DFT results

At the PET-OMat-S+D3(BJ) (machine-learned potential) level, AsHSr in R3m (-1.5% biaxial strain parallel to (0001)) shows an E(ε) − E(0) of 2.003 meV per atom and an average in-plane stress (tensile positive) of -1.038 GPa. According to PET-OMat-S (machine-learned potential), Zn2TiO4 in P4322 (+1.5% biaxial strain in the (001) plane) has an E(ε) − E(0) of 2.764 meV per atom and an average in-plane stress (tensile positive) of 2.603 GPa. According to MS0, MoNb$_3$Ru$_2$ in P4/mmm (-1.5% [001] uniaxial strain) has an E(ε) − E(0) of 4.651 meV per atom and a σ (uniaxial, tension positive) of -4.474 GPa. According to r²SCAN, AgAlGeO$_4$ in I$\bar{4}$ (biaxially strained by +2.4% in the (001) plane, cell otherwise fixed) has an E(ε) − E(0) of 7.363 meV per atom and an average in-plane stress (tensile positive) of 3.511 GPa. At the rev-vdW-DF2 level, Hf3PtS2Se6 in P2/m (+0.5% uniaxial strain along [010]) shows an E(ε) − E(0) of 0.209 meV per atom and a σ (uniaxial, tension positive) of 0.625 GPa. According to CHGNet 0.3.0 (machine-learned potential), AgHf in P4/nmm (+0.75% shear deformation between [100] and [001]) has an E(ε) − E(0) of 0.151 meV per atom and a τ$_{shear}$ of 0.325 GPa. At the rev-vdW-DF2 level, As$_4$Se$_7$Sn in P$\bar{3}$m1 (+1.2% [11$\bar{2}$0] uniaxial strain) shows an E(ε) − E(0) of 0.785 meV per atom and a σ (uniaxial, tension positive) of 0.910 GPa. According to PET-OMAD-S (machine-learned potential), Ti3AlN in Pm-3m (-1.5% biaxial strain in the (111) plane) has an E(ε) − E(0) of 4.340 meV per atom and an average in-plane stress (tensile positive) of -3.494 GPa. According to PET-OMat-S+D3(BJ) (machine-learned potential), Pt$_3$Si$_3$Ti$_2$Zr in P3m1 (+2% biaxial strain parallel to (0001)) has an E(ε) − E(0) of 12.86 meV per atom and an average in-plane stress (tensile positive) of 5.811 GPa. At the r²SCAN level, BaF$_2$ in P4/nmm (-1% [110] uniaxial strain) shows an E(ε) − E(0) of 0.255 meV per atom and a σ (uniaxial, tension positive) of -0.457 GPa. According to r2SCAN+D3(BJ), CNb$_2$Se$_2$ in R$\bar{3}$m (+2% biaxial strain parallel to (0001)) has an E(ε) − E(0) of 12.14 meV per atom and an average in-plane stress (tensile positive) of 5.600 GPa. According to rigid-ion Morse (force field), O$_4$SnSr$_2$ in P4$_2$/ncm (+1.2% biaxial strain parallel to (001)) (remark: doubtful) has an E(ε) − E(0) of 2.677 meV per atom and an average in-plane stress (tensile positive) of 2.260 GPa. According to GFN1-xTB (tight binding), S$_3$W in Pm$\bar{3}$m (+1% [111] uniaxial strain, lateral dimensions fixed) has an E(ε) − E(0) of 1.202 meV per atom and a σ (uniaxial, tension positive) of 1.434 GPa. According to r²SCAN, Ge$_3$VW$_4$ in I4/mcm (+1.5% biaxial strain parallel to (001)) has an E(ε) − E(0) of 9.186 meV per atom and an average in-plane stress (tensile positive) of 6.628 GPa. According to PET-OMat-S (machine-learned potential), Fe2ZnSi in P4/mmm (+4.5% uniaxial strain along [001]) has an E(ε) − E(0) of 5.279 meV per atom and a σ (uniaxial, tension positive) of 3.055 GPa. According to MACE-MPA-0+D3(BJ) (machine-learned potential), SeO2 in Pmc21 (+0.75% biaxial strain in the (100) plane) has an E(ε) − E(0) of 0.239 meV per atom and an average in-plane stress (tensile positive) of 0.331 GPa. According to PET-MAD-S 1.6 (machine-learned potential), WMo2Ni2 in I4mm (-2.4% uniaxial strain along [001], other dimensions held) has an E(ε) − E(0) of 11.45 meV per atom and a σ (uniaxial, tension positive) of -11.47 GPa. According to PBEsol, SC16 AsGa (+0.8% biaxial strain parallel to (001)) has an E(ε) − E(0) of 1.046 meV per atom and an average in-plane stress (tensile positive) of 1.046 GPa. According to PBEsol, F$_6$NbZn in Fm$\bar{3}$m (-1.5% biaxial strain parallel to (001)) has an E(ε) − E(0) of 5.853 meV per atom and an average in-plane stress (tensile positive) of -3.662 GPa. At the r²SCAN level, Al$_3$Ga$_2$P$_8$Sc$_3$ in Cmm2 (-1.6% biaxial strain parallel to (001)) shows an E(ε) − E(0) of 3.757 meV per atom and an average in-plane stress (tensile positive) of -1.632 GPa. At the MACE-MPA-0 (machine-learned potential) level, MAX-phase V2GaC (+2.4% (10-10) biaxial strain, out-of-plane dimension fixed) shows an E(ε) − E(0) of 15.89 meV per atom and an average in-plane stress (tensile positive) of 8.275 GPa. According to PET-MAD-S 1.6+D3(BJ) (machine-learned potential), At$_3$P in R$\bar{3}$ (biaxially strained by +1.5% in the (0001) plane, cell otherwise fixed) (remark: doubtful: it relaxed to a cell whose proportions differ from the given one's by over 8%) has an E(ε) − E(0) of 1.368 meV per atom and an average in-plane stress (tensile positive) of 0.314 GPa. At the TM level, Hg$_5$MgS$_2$Te$_4$ in P3m1 (+2.4% biaxial strain parallel to (0001)) shows an E(ε) − E(0) of 7.414 meV per atom and an average in-plane stress (tensile positive) of 1.575 GPa. At the rVV10 level, C$_2$Cl$_4$N$_3$P in Cmcm (-0.75% biaxial strain parallel to (010)) shows an E(ε) − E(0) of 0.176 meV per atom and an average in-plane stress (tensile positive) of -0.202 GPa.